When Co on Ga's site in InGaZnO4 (P2/m) (Ga and Zn ordered in rows, charge +1, spin 3/2, about Cs symmetry, nucleus: In with 6 O at 2.15 to 2.31 Å, 3.68 Å from the atom with the most spin) is calculated with HSE (remark: the ground state is unsure; the isotropic part lacks core polarization), the principal ¹¹⁵In hyperfine value (smallest in size) is 5.63 MHz, the principal ¹¹⁵In hyperfine value (middle in size) is 5.94 MHz and the principal ¹¹⁵In hyperfine value (largest in size) is 6.51 MHz.
When Ge incorporated on the In sublattice paired with N incorporated on the O sublattice ($\mathrm{Ge_{In}}$–$\mathrm{N_{O}}$) in bixbyite indium(III) oxide (charge +1, spin 1/2, on the In site with 6 O at a mean 2.18 Å, about C1 symmetry, nucleus: In with 5 O at 2.14 to 2.22 Å and 1 N at 2.21 Å, 2.21 Å from the atom with the most spin) is calculated with HSE (remark: this charge is never the stable one; the isotropic part lacks core polarization), the principal ¹¹⁵In hyperfine value (smallest in size) is -156 MHz, the principal ¹¹⁵In hyperfine value (middle in size) is -158 MHz and the principal ¹¹⁵In hyperfine value (largest in size) is -160 MHz.